{"compound": "tetragonal P42/nmc Hf0.5Zr0.5O2 with Sc and P substituting 9.38% and 9.38% of the cations, respectively", "system": "stress-free, Hf13Zr13Sc3P3O64 SQS supercell, one configuration", "method": "r2SCAN meta-GGA", "remark": "the same calculation in r2SCAN+rVV10 missed its lab check; the tetragonal cell is distorted, and is tetragonal only on average", "total energy relative to the ferroelectric orthorhombic phase (Pca21) [meV per formula unit]": -139.5}
{"compound": "reaction Sc(acac)3* → Sc(CH3C(O)CHC(CH2)O)(acac)2* + H* on Al/Sc-terminated Al3Sc(111) precovered with 3.4 C2H5 per nm²", "system": "2.03 nm² cell, acac: acetylacetonate", "method": "harmonic transition-state theory on RPBE//rev-vdW-DF2", "remark": "any barrier to entering the layer is left out; may be too fast, as any rise to the separated fragments isn't counted", "log10(sr) at 300 °C, with sr the reactive sticking coefficient without blocking by the layer": -44.8}
{"compound": "amorphous In-Ga-O with In:Ga = 1:1", "system": "Ga atom (bonded to 4 O; 3.75 Å from the defect) at an O vacancy (charge +2; the missing O was bonded to 2 In and 1 Ga; nearest metals In at 2.3 Å, In at 2.4 Å, Ga at 3.3 Å, In at 3.4 Å and In at 3.6 Å)", "method": "LAK on r2SCAN geometries", "remark": "such values missed their lab check; a learned potential made the glass", "⁷¹Ga quadrupolar coupling constant C_Q [MHz]": -14.1}
{"compound": "Ga2O3 with an amorphous structure", "system": "O atom (neighbours Ga at 1.81 Å (which has 4 O), Ga at 1.84 Å (4 O), Ga at 1.95 Å (4 O)), sample 7, generated by quenching, no defect introduced, smeared by 1 eV, energy axis anchored to the peak position measured for ZnO", "method": "LAK with a full core hole on r2SCAN geometries", "remark": "such values missed their lab check; a learned potential made the glass", "onset energy of the oxygen K-edge NEXAFS spectrum at the 0.25 Mb level [eV]": 533.09, "normalized first moment of the O K-edge XAS spectrum over 528–548 eV [eV]": 538.89, "O K-edge XAS peak position (1st of 3 peaks) [eV]": 534.6, "energy of the 2nd of 3 peaks in the O K-edge XANES [eV]": 535.9, "O K-edge absorption peak energy (3rd of 3 peaks) [eV]": 539.1}